Computed values

| Formula | Space group | Theory | Result |
|---|---|---|---|
| K3BiOs2O9 | P-3m1 | DFT-r2SCAN | magnetic moment per atom 0.00 μ_B/atom |
| Sr₅Ni₂Bi | I4/mcm | DFT-r2SCAN | unsigned quadrupole coupling constant (QCC) of Bi 94.9 MHz; max. NQR freq. (Bi) 15.8 MHz |